Calculations on Cs2ZnInBi2 [P3m1] with r2SCAN+rVV10 yield a compression modulus of 22 GPa. Calculations on Mo2FeCuO8 [C2/c] with r2SCAN+U (remark: the magnetic order is undecided) yield a maximum magnetic moment on an individual atom of 3.91 μ_B, a μ_0M_s of 0.35 T and an energy gain of the FM state over the most stable alternative spin configuration of 0.0 meV per magnetic atom. Calculations on the H interstitial in SnCa2Ba2Te5 [C2] with r2SCAN, against HSE06's band edges yield a donor transition level below the conduction band minimum of 1.35 eV, an energy of the defect's acceptor level (E_VBM = 0) of 0.84 eV, an ionisation energy of the defect's deepest level with respect to the closer band edge of 0.84 eV and a formation energy of H_i⁺ at the VBM of 0.82 eV. With r2SCAN+rVV10, we obtain for Rb4Bi2Si2O7(CO3)2 [R-3] a crystal density of 4.79 g/cm^3 and a cohesion energy of 5.14 eV/atom. Calculations on SrSiC3 [P6/mmm] with r²SCAN yield an elastic shear modulus of 64 GPa and a Young's modulus E of 161 GPa. Calculations on CaLaAl2O5F [Cmc21] with r²SCAN yield a formation energy per atom of -3.54 eV/atom. With r²SCAN, we obtain for the (111) surface of OsPt3Si2 [P-4m2] an E_surf of 2.07 J m⁻². Calculations on Nb3Bi5O16 [P2] with HSE yield a calculated energy band gap of 2.82 eV. With r²SCAN, we obtain for the (101) facet of PtNi4B3 [I4/mcm] (no spin) an E_surf of 1.58 J m⁻². Calculations on ZrMgO3 [R-3] with r²SCAN yield a magnetization M of 0.00 Bohr magnetons per atom. Calculations on AlBeKTe3 [C2/c] with HSE yield a calculated energy band gap of 2.89 eV. With r²SCAN, we obtain for Zn5Ga16Sn3SbAs23 [P1] a crystal density of 5.36 g/cm^3, a formation energy with respect to competing phases of 26 meV per atom, a cohesion energy of 3.09 eV/atom and a N(EF) of 0.17 per eV per atom. With r2SCAN+D4, we obtain for Hf3SeS [P4/nmm] an average volume per atom of 20.0 Å3/atom. With r2SCAN+rVV10, we obtain for the (0001) facet of HfCsTe2 [R-3m] an E_surf of 0.41 J m⁻². With r²SCAN, we obtain for PbCa2Li6O6 [R-3] a compression modulus of 94 GPa. Calculations on GeSi2O6 [C2] with r²SCAN yield an elastic shear modulus of 37 GPa and a Young's modulus E of 86 GPa. Calculations on Mn2GeO6 [Pbcn] with r²SCAN yield a magnetization M of 0.00 Bohr magnetons per atom. With r²SCAN, we obtain for the (110) facet of Cs8N22O2 [Pmm2] an E_surf of 0.17 J m⁻². Calculations on W2AlCsO8 [P-3m1] with r²SCAN yield a magnetization M of 0.00 Bohr magnetons per atom. With r²SCAN, we obtain for Ga3Co4Ni4CuO16 [P-4m2] an elastic shear modulus of 86 GPa and a Young's modulus E of 227 GPa. Calculations on Na2Ba3O4 [P-3m1] with r2SCAN+rVV10 yield a crystal density of 5.21 g/cm^3, a formation energy with respect to competing phases of 58 meV per atom and a cohesion energy of 4.55 eV/atom. Calculations on Bi3Sc4Sb [Pm-3m] with r2SCAN+rVV10 yield a formation energy per atom of -0.92 eV/atom. Calculations on Cs3VMo2(SO4)6 [P-3] with PBE0 yield a calculated energy band gap of 3.00 eV. With HSE, we obtain for IrCu8Ba7Si16O48 [P1] a crystal density of 4.29 g/cm^3.